We ran TM on iridium boride (IrB4) in R-3m (at the lattice parameters of NiB4) and found that its calculated band gap is 0.0 eV. We ran DFT-r2SCAN on GaSrB2S6 in R-3 and found that its density of states within about 0.4 eV of the Fermi level is 0.638 states/eV per atom and its highest zone-centre vibration of the computed cell is 810.1 cm⁻¹. We ran DFT-PBEsol on indium gallium phosphide (InGa6P7) in R3m and found that its formation energy is -0.4 eV/atom. When Cu2CaSiSe4 in I-42m is calculated with DFT-PBEsol, the formation energy is -0.7 eV/atom. We ran PET-OMAD-S (machine-learned potential) on CsAgAsCl6 in C2 (+1% uniaxial strain along [001]) and found that its volume is 33 Å³/atom. We ran DFT-PBEsol on GeSi2 in Fddd and found that its calculated band gap is 0.0 eV. We ran DFT-PBEsol on Au4Sr4AsP3 in Imm2 and found that its mean distance from As to its 2 nearest neighbours is 2.490 Å. When lanthanum titanium silicide (LaTiSi) in P4/nmm is calculated with DFT-r2SCAN, the resistivity times mean free path, ρλ (along c) is 14.96 10⁻¹⁶ Ω m².